Q: What does r2SCAN+rVV10 give for the etch step (*O)3SiH + H2O(g) → (*O)2SiH(OH) + *OH (H2O breaking the Si-O back bond) on α-cristobalite SiO2(101) with a surface Si-H density of 4.9 nm⁻² (lateral cell size: 1.63 nm²) (remark: not checked against measurements)?
A: The energy change on adsorption of the intact reactant (negative if bound) is -0.28 eV, the E_rxn (product minus isolated reactants) is 0.45 eV and the reaction energy ΔE at the best site identified (product minus isolated reactants) is -0.07 eV.

Task: estimate the HSE result for the titanium-carbon pair (Ti_Si–C_Si) in β-Si3N4 (charge -3, spin 1/2, about C1 symmetry, nucleus: Si with 4 N at 1.67 to 1.76 Å, 3.32 Å from the atom with the most spin) (remark: the isotropic part lacks core polarization).
Answer: weakest principal silicon-29 hyperfine coupling -21.1 MHz, ²⁹Si hyperfine parameter A_2 (principal values ordered by magnitude) -21.2 MHz and ²⁹Si A-tensor eigenvalue of greatest magnitude -25.4 MHz

Task: estimate the CCSD(T)//ωB97X-D3(BJ) result for cleavage of the MoCl4–Br bond in gas-phase MoCl4Br (remark: not checked against measurements; some of this molecule's thresholds have a large triples correction).
Answer: BDE(0 K) 1.27 eV

Q: What does rev-vdW-DF2 give for an ordered monolayer of the thiol C12H26S (R-SH → RS* + H*, R = dodecyl, H* on a surface anion) on bare hexagonal La2O3(0001) (4.99 molecules per square nanometre, with 2 in the computational cell) (remark: includes a rearrangement of the surface)?
A: The gauche defect count of the molecular tails is 0 per cell, the average number of bonds to the surface is 3 per molecule and the mean d(S_mol–La_surf) is 3.08 Å.

Task: estimate the HSE06 ΔSCF on r2SCAN+rVV10 geometries result for a surface O atom (bonded to H and Hf, and to Hf of the adsorbate; donating an H bond to O; 0.9 Å below the adsorbate-free surface's top heavy atom) beside the adsorbed product of the step O-H* + O-Hf(NEtMe)3* → (O)2Hf(NEtMe)2* + HNEtMe (earlier: Hf(NEtMe)4 binds at O-H and loses NEtMe as HNEtMe) on OH-terminated amorphous HfO2 (6.7 OH nm⁻²) (adsorbate coverage of 0.84 per nm²) (remark: its lab check passed, but had no case like this; one small patch, and a learned potential made the glass; the product may have lower forms).
Answer: O 1s core ionization energy (relative to the vacuum level of the surface with no adsorbate, calibrated using one experimental peak) 536.26 eV and O 1s core-level shift with respect to the substrate line 1.91 eV

Q: What does r2SCAN+rVV10//rev-vdW-DF2 give for the reaction TaCpN* + H* → TaN* + CpH* on N-terminated ε-TaN(10-11) (remark: the same calculation in rev-vdW-DF2 missed its lab check; the saddle is only one stage's, and another may be higher; DFT didn't follow the whole path)?
A: The activation energy relative to the separately adsorbed reactants is 3.06 eV.

Task: estimate the r2SCAN+rVV10 result for the etch step *GaF2 + HCl(g) → *GaF2-Cl + H (on 1 O) (HCl splitting its H-Cl bond) on fluorinated β-Ga2O3(010) with 2.9 terminal and 8.7 bridging F per nm² (at a site with one Ga that starts bonded to F at 1.75, F at 1.99, O at 1.87, O at 1.87 and O at 2.05 Å, 1.37 nm² cell) (remark: the surface is metastable, as it has a lower form).
Answer: bond length d_Ga–Cl in the product for the bond formed in the reaction 2.20 Å

Q: What does r2SCAN+rVV10 give for antipolar orthorhombic Pbca ZrO2 with a titanium cation fraction of 12.5% (in-plane cell vectors of the polar phase's (111) plane scaled by 0% biaxial strain, own orientation of lowest energy, one special quasi-random Zr28Ti4O64 cell)?
A: The Ti effective coordination number is 6.4, the mean bond length of titanium atoms is 2.045 Å, the Zr effective coordination number is 6.8, the mean bond length of zirconium atoms is 2.147 Å, the O effective coordination number is 3.4 and the mean bond length of oxygen atoms is 2.129 Å.

Q: What does harmonic transition-state theory on rev-vdW-DF2 give for scission of surface-bound CHC(CF3)(O)O into surface-bound CF3C(O)O and CH on Ir(100) (remark: this method missed its lab check on barriers)?
A: The log10(k_f/s⁻¹) at 200 °C is 7.8, the log10(k_f/s⁻¹) at 300 °C is 8.9, the log10(k_f/s⁻¹) at 400 °C is 9.6 and the common logarithm of the rate constant of the back reaction in s⁻¹ per site, at 300 °C and unit coverages is -2.9.

Q: What does DD-PBE0 on HSE06 geometries give for Y on Hf's site next to interstitial H in HfSiO4 in I41/amd (charge +1, spin 1/2, about C1 symmetry, nucleus: O with 1 Si at 1.60 Å and 2 Hf at 2.12 to 2.26 Å, 2.63 Å from the atom with the most spin)?
A: The isotropic hyperfine interaction with the oxygen-17 nucleus is -1.50 MHz, the anisotropic ¹⁷O hyperfine coupling constant b (A∥ = a + 2b) is -6.14 MHz and the net unpaired spin inside the atomic Voronoi polyhedron is 0.033 electrons.

Task: estimate the TASK on r2SCAN geometries result for Cl:CdSe in the wurtzite (P6₃mc) phase at [Cl] = 1.1×10²¹ cm⁻³ (6.25% of the Se sites) (ordered neutral dopants, r2SCAN+rVV10 lattice parameters of the pristine host, spin-orbit coupling neglected) (remark: the same calculation in HSE06 missed its lab check).
Answer: theoretical host band gap change from the same number of free electrons alone (jellium countercharge, no dopant atoms) -0.087 eV, shift of the absorption edge to higher energy in the dopant-free host with the same number of extra electrons in jellium 1.340 eV, Drude effective mass of the pure host with as many conduction electrons on a homogeneous positive background 0.468 m_0 and bare plasma frequency ω_p of the dopant-free host with equally many electrons in jellium 1.80 eV

Q: What does LAK on r2SCAN geometries give for a Zn atom (bonded to 4 O at 1.93 to 2.16 Å) in a-In–Ga–Zn–O with cation ratio In:Ga:Zn = 3:2:1 (quenched structure 6, no defects) (remark: such values missed their lab check; a learned potential made the glass)?
A: The ⁶⁷Zn quadrupole coupling constant (C_Q) is 30.2 MHz.

Task: estimate the r2SCAN+rVV10 result for an O vacancy near the interface of SiO2 on Si0.75Ge0.25(001) strained to Si (2.0 Å into the amorphous SiO2 from interface 1, total charge 0, reaction: Si-Si + HF → Si-F + H-Si) (remark: one path at one site in one model; may include a change elsewhere in the stack; not checked against measurements).
Answer: forward reaction barrier 1.07 eV, reverse activation energy 2.50 eV and ΔE = E_final − E_initial -1.44 eV

Task: estimate the HSE06-D3(BJ)//r2SCAN+rVV10 result for the etch step H2O2(g) → H2O (near the surface, with no covalent bond to it) + O (on the site's own Si and its neighbour Si), with the surface's Si-Si parted (the first reaction of H2O2 near the Si-Si back bond of (*Si)(*SiH)2SiF) on Si(110), with one H on each top Si atom (1.25 nm² cell) (remark: r2SCAN+rVV10 missed its lab check on barriers; a structure isn't fully relaxed; another bond may react more easily).
Answer: activation barrier relative to the adsorbed reactants 1.03 eV, transition-state energy relative to the separated reactants 0.80 eV, reverse activation energy 5.76 eV and overall reaction barrier, taken as the greatest climb from any state to one after it 1.03 eV

Task: estimate the RPBE//rev-vdW-DF2 result for the reaction Ti(CH3CH(CH3)O)4* → Ti(CH3CH(CH3)O)3(CH3C(CH3)O)* + H* on Si-terminated C54-TiSi2(111) precovered with 7.7 CH3 per nm² (periodic surface cell of 1.82 square nanometres) (remark: the surface itself rearranges; a lower path may have been missed).
Answer: transition-state energy relative to the gas-phase reactant 3.02 eV

Task: estimate the r2SCAN with a full core hole result for an O atom (of a hydroxyl; neighbours In at 2.20 Å (which has 6 O), In at 2.22 Å (6 O), In at 2.22 Å (6 O); H at 0.982 Å; 0.98 Å from the defect) at interstitial H (charge +1; as a hydroxyl; nearest metals Zn at 2.4 Å, Zn at 2.4 Å, In at 2.7 Å, In at 2.7 Å and In at 2.7 Å) in low-density a-InGaZnO4 (ρ = 5.24 g/cm³) (1 eV broadening, energies calibrated against the measured ZnO peak) (remark: such values missed their lab check; a learned potential made the glass).
Answer: O K-edge absorption onset at a cross section of 0.25 Mb 533.40 eV, O K-edge absorption centroid position in the 528–548 eV window 539.48 eV, position of the 1st of 2 absorption peaks at the O K edge 535.3 eV and O K-edge XAS peak position (peak 2 of 2) 539.1 eV